With vdW-DF2, we obtain for Fe_Ni (site 2 of 7) in PtNi7Ge5Si3 (Pm) (1 in 14) (remark: doubtful: it includes the strain energy of another functional's geometry) a substitution energy of 0.5 eV. Calculations on Cl_S in In6Se5S (P3m1) (1 in 4) with vdW-DF-cx (remark: doubtful: it includes the strain energy of another functional's geometry) yield a substitution energy of 0.5 eV. With r2SCAN meta-GGA, we obtain for Ta_Ti (site 1 of 4) in Ti5Mo3 (Pmm2) (1 in 20) a substitution energy of -0.1 eV. Calculations on Ga_Zn in MgLaZnIn (F-43m) (1 in 8) with r2SCAN meta-GGA (remark: doubtful: the k-mesh, or the interpolation on it, may be too coarse) yield a substitution energy of -0.2 eV. With PET-MAD-S 1.6 (machine-learned potential), we obtain for La substituting for Sr (next to 4 P and 3 Pt) in Sr4Pt3P (Pmm2) (1 in 16) a substitution energy of -0.7 eV. With SCAN+rVV10, we obtain for P_S in CsAu3S2 (P-3m1) (1 in 12) (remark: doubtful: it includes the strain energy of another functional's geometry) a substitution energy of 1.4 eV. With PET-MAD-S 1.6 (machine-learned potential), we obtain for Si substituting for Cu in Cu2SnTe3 (Cm) (1 in 10) a substitution energy of 1.8 eV. Calculations on Mg_Mo in A15 Mo3Sn (1 in 24) with SOGGA yield a substitution energy of 0.9 eV. With r2SCAN meta-GGA, we obtain for Ge substituting for Ga (next to 1 Ga, 1 S and 2 Te) in a sheet of Ga2TeS (1 in 16) (remark: doubtful) a substitution energy of 1.7 eV. Calculations on Zn_Si in scheelite-type zirconium silicate (1 in 8) with HSE06 hybrid DFT yield a substitution energy of 9.5 eV. Calculations on Zn substituting for Co in CoAg (R-3m) (1 in 16) with MACE-MPA-0 (machine-learned potential) yield a substitution energy of -1.1 eV. Calculations on Hg_Ag in AgCrP2S6 (silver chromium thiophosphate) (P2/c) (1 in 4) with PET-OMat-S (machine-learned potential) (remark: not the ground state; doubtful: it includes the strain energy of another functional's geometry) yield a substitution energy of 0.3 eV. Calculations on As_N in rock-salt hafnium nitride (1 in 27) with PET-OMat-S (machine-learned potential) yield a substitution energy of 5.1 eV. Calculations on Sb substituting for Se in MgAgSe2O6 (C2/m) (1 in 6) with HSE06 hybrid DFT (remark: doubtful: the cells may be in different spin or electronic states, so their differences needn't come from the stated change) yield a substitution energy of 0.0 eV. Calculations on Mo_Nb (site 1 of 6) in ordered NbAs0.25P0.75 (Pmm2) (1 in 16) with r2SCAN meta-GGA yield a substitution energy of 0.8 eV. Calculations on Mg_Sr in BaSrPtZn (R3m) (1 in 7) with r²SCAN+SOC (remark: doubtful: it includes the strain energy of another functional's geometry) yield a substitution energy of 0.8 eV. With DFT (PBEsol), we obtain for Be_Au (next to 10 Au and 2 Sn) in Au5Sn (R32) (1 in 20) a substitution energy of 0.4 eV. Calculations on Pb_Tl (site 1 of 2) in CsRbTl2I4 (P2/m) (1 in 8) with optB86b-vdW (remark: doubtful: it includes the strain energy of another functional's geometry) yield a substitution energy of 1.6 eV. With DFT (PBEsol), we obtain for Te_S (site 5 of 5) in Mg2Cd2ZnS5 (Imm2) (1 in 15) a substitution energy of 1.2 eV. Calculations on Zn_Nb in 1T-niobium diselenide (1 in 9) with r²SCAN+rVV10 yield a substitution energy of 2.3 eV. With r2SCAN meta-GGA, we obtain for Ag_Ti in B2 TiRu (Pm-3m) (1 in 16) a substitution energy of 3.0 eV. Calculations on Sc substituting for Pd (site 1 of 2) in D022 TaPd3 (I4/mmm) (1 in 27) with HSE06 hybrid DFT yield a substitution energy of 1.0 eV. Calculations on Fe_Rh in TaRhCu4 (F-43m) (1 in 4) with r²SCAN+rVV10 yield a substitution energy of 1.7 eV. Calculations on P substituting for S (site 2 of 2) in Ag2ZnSnS3Te (P1) (1 in 15) with mBEEF (remark: doubtful: it includes the strain energy of another functional's geometry) yield a substitution energy of 1.5 eV.